DFT results

Task: estimate the phonons at Γ and the response to a field (r²SCAN+rVV10) result for In2Ga2SiTe4 (C2, no. 5) (temperature: 600, bands: hse06, carriers: electrons, doping: 19).
Answer: static dielectric constant used in AMSET 12.8 and polar phonon effective energy ħω_eff 21 meV

Q: What does phonons at Γ and the response to a field (r²SCAN) give for Rb4NbInP4 (I222, no. 23) (temperature: 900, bands: hse06, carriers: holes, doping: 19)?
A: The static dielectric constant used in AMSET is 9.3 and the polar phonon effective energy ħω_eff is 19 meV.

Q: What does phonons at Γ and the response to a field (r²SCAN+rVV10) give for MgAs2P2 (P4_12_12, no. 92) (temperature: 900, bands: hse06, carriers: electrons, doping: 19)?
A: The static dielectric constant used in AMSET is 12.6 and the polar phonon effective energy ħω_eff is 32 meV.

Task: estimate the phonons at Γ and the response to a field (r²SCAN+rVV10) result for BaCa4Se5 (R-3m) (temperature: 300, bands: hse06, carriers: holes, doping: 19).
Answer: static dielectric constant used in AMSET 11.3 and polar phonon effective energy ħω_eff 30 meV

Task: estimate the phonons at Γ and the response to a field (r²SCAN+rVV10) result for Ag2ZnSiTe4 (I-42m) (temperature: 600, bands: hse06, carriers: electrons, doping: 19).
Answer: static dielectric constant used in AMSET 11.9 and polar phonon effective energy ħω_eff 21 meV

Q: What does phonons at Γ and the response to a field (r²SCAN+rVV10) give for Bi2TeS2 (R3m, no. 160)?
A: The static dielectric constant used in AMSET is 62.3 and the polar phonon effective energy ħω_eff is 26 meV.

Q: What does phonons at Γ and the response to a field (r²SCAN+rVV10) give for InAlSb2 (I-42d, no. 122) (temperature: 300, bands: hse06, carriers: electrons, doping: 19)?
A: The static dielectric constant used in AMSET is 13.8 and the polar phonon effective energy ħω_eff is 24 meV.

Q: What does phonons at Γ and the response to a field (r²SCAN+rVV10) give for RbTlIn2Se4 (P4/nbm, no. 125) (temperature: 600, bands: hse06, carriers: electrons, doping: 19)?
A: The static dielectric constant used in AMSET is 19.0 and the polar phonon effective energy ħω_eff is 10 meV.

Q: What does phonons at Γ and the response to a field (r²SCAN+U) give for CuTcO4 (Cmcm, no. 63) (temperature: 600, bands: hse06, carriers: holes, doping: 19)?
A: The static dielectric constant used in AMSET is 9.4 and the polar phonon effective energy ħω_eff is 24 meV.

Q: What does phonons at Γ and the response to a field (r²SCAN+rVV10) give for YTa3S6 (P6_322, no. 182) (temperature: 900, bands: hse06, carriers: holes, doping: 19)?
A: The static dielectric constant used in AMSET is 14.0 and the polar phonon effective energy ħω_eff is 29 meV.

Task: estimate the phonons at Γ and the response to a field (r²SCAN+D4) result for CdSb2I2 (R-3m) (temperature: 900, bands: hse06, carriers: electrons, doping: 19).
Answer: static dielectric constant used in AMSET 10.3 and polar phonon effective energy ħω_eff 13 meV

Task: estimate the phonons at Γ and the response to a field (r²SCAN+rVV10) result for Cu2HfSe3 (C2/m, no. 12) (temperature: 600, bands: hse06, carriers: holes, doping: 19).
Answer: static dielectric constant used in AMSET 14.4 and polar phonon effective energy ħω_eff 23 meV

Task: estimate the phonons at Γ and the response to a field (r²SCAN) result for Zn2InSbO6 (R3, no. 146) (temperature: 300, bands: hse06, carriers: electrons, doping: 19).
Answer: static dielectric constant used in AMSET 14.5 and polar phonon effective energy ħω_eff 58 meV

Task: estimate the phonons at Γ and the response to a field (r²SCAN+U) result for CsCuO (Pnma) (temperature: 600, bands: hse06, carriers: holes, doping: 19).
Answer: static dielectric constant used in AMSET 7.9 and polar phonon effective energy ħω_eff 17 meV

Task: estimate the phonons at Γ and the response to a field (r²SCAN) result for LiMoO2 (P-1, no. 2).
Answer: static dielectric constant used in AMSET 19.4 and polar phonon effective energy ħω_eff 66 meV

Q: What does phonons at Γ and the response to a field (r²SCAN) give for CsGaP2 (P2_1/c, no. 14)?
A: The static dielectric constant used in AMSET is 9.4 and the polar phonon effective energy ħω_eff is 18 meV.

Task: estimate the phonons at Γ and the response to a field (r²SCAN) result for TaCoGe (F-43m, no. 216) (temperature: 300, bands: hse06, carriers: holes, doping: 19).
Answer: static dielectric constant used in AMSET 27.5 and polar phonon effective energy ħω_eff 42 meV

Q: What does phonons at Γ and the response to a field (r²SCAN+rVV10) give for TlCu2VTe4 (Cc) (temperature: 600, bands: hse06, carriers: holes, doping: 19)?
A: The static dielectric constant used in AMSET is 17.2 and the polar phonon effective energy ħω_eff is 6 meV.

Task: estimate the phonons at Γ and the response to a field (r²SCAN) result for HgS (C2/c, no. 15) (temperature: 600, bands: hse06, carriers: electrons, doping: 19).
Answer: static dielectric constant used in AMSET 15.6 and polar phonon effective energy ħω_eff 14 meV

Q: What does phonons at Γ and the response to a field (r²SCAN+rVV10) give for Ag3NbSe4 (P-43m, no. 215) (temperature: 900, bands: hse06, carriers: electrons, doping: 19)?
A: The static dielectric constant used in AMSET is 5.9 and the polar phonon effective energy ħω_eff is 23 meV.

Q: What does phonons at Γ and the response to a field (r²SCAN) give for BeTe (P63mc)?
A: The static dielectric constant used in AMSET is 8.1 and the polar phonon effective energy ħω_eff is 61 meV.

Task: estimate the phonons at Γ and the response to a field (r²SCAN) result for InGa3O6 (R-3, no. 148) (temperature: 300, bands: hse06, carriers: electrons, doping: 19).
Answer: static dielectric constant used in AMSET 14.2 and polar phonon effective energy ħω_eff 74 meV

Q: What does phonons at Γ and the response to a field (r²SCAN+rVV10) give for RhIrS3 (Pca2_1, no. 29) (temperature: 600, bands: hse06, carriers: electrons, doping: 19)?
A: The static dielectric constant used in AMSET is 19.9 and the polar phonon effective energy ħω_eff is 30 meV.

Task: estimate the phonons at Γ and the response to a field (r²SCAN) result for Cu2CdSiTeS3 (Cm, no. 8).
Answer: static dielectric constant used in AMSET 10.6 and polar phonon effective energy ħω_eff 26 meV

Task: estimate the phonons at Γ and the response to a field (r²SCAN+rVV10) result for Cs3Sb2Br9 (P-3m1, no. 164) (temperature: 300, bands: hse06, carriers: holes, doping: 19).
Answer: static dielectric constant used in AMSET 11.0 and polar phonon effective energy ħω_eff 16 meV

Task: estimate the phonons at Γ and the response to a field (r²SCAN+rVV10) result for MgSb2Te4 (R-3m, no. 166) (temperature: 600, bands: hse06, carriers: holes, doping: 19).
Answer: static dielectric constant used in AMSET 72.3 and polar phonon effective energy ħω_eff 19 meV

Q: What does phonons at Γ and the response to a field (r²SCAN) give for YCdSbTe (P3m1, no. 156) (temperature: 900, bands: hse06, carriers: holes, doping: 19)?
A: The static dielectric constant used in AMSET is 19.5 and the polar phonon effective energy ħω_eff is 22 meV.

Task: estimate the phonons at Γ and the response to a field (r²SCAN) result for ScGeSbTe4 (Pnma, no. 62) (temperature: 900, bands: hse06, carriers: holes, doping: 19).
Answer: static dielectric constant used in AMSET 61.8 and polar phonon effective energy ħω_eff 15 meV

Task: estimate the phonons at Γ and the response to a field (r²SCAN+rVV10) result for Ba2AuBi (Fm-3m, no. 225) (temperature: 300, bands: hse06, carriers: holes, doping: 19).
Answer: static dielectric constant used in AMSET 28.4 and polar phonon effective energy ħω_eff 12 meV

Q: What does phonons at Γ and the response to a field (r²SCAN) give for Ga4Ge3SiO8N4 (P2, no. 3) (temperature: 300, bands: hse06, carriers: electrons, doping: 19)?
A: The static dielectric constant used in AMSET is 10.9 and the polar phonon effective energy ħω_eff is 80 meV.

Task: estimate the phonons at Γ and the response to a field (r²SCAN+rVV10) result for Cu3TaTe3Se (R3m, no. 160) (temperature: 600, bands: hse06, carriers: holes, doping: 19).
Answer: static dielectric constant used in AMSET 8.6 and polar phonon effective energy ħω_eff 20 meV

Q: What does phonons at Γ and the response to a field (r²SCAN+rVV10) give for Ge13Te10S3 (R3, no. 146) (temperature: 300, bands: hse06, carriers: holes, doping: 19)?
A: The static dielectric constant used in AMSET is 65.0 and the polar phonon effective energy ħω_eff is 20 meV.